{"formula": "tetragonal NbSn2 (101)", "sg": "No. 140", "case": "t_film = 8.6 Å", "xc": "r2SCAN", "mean density of states in a window of roughly ±0.2 eV centred on EF [states/eV per atom]": 0.516}
{"formula": "YScPd2", "case": "(110) film, about 7 Å thick, with Ni for the outermost Pd", "xc": "PBEsol", "work function φ [eV]": 3.36}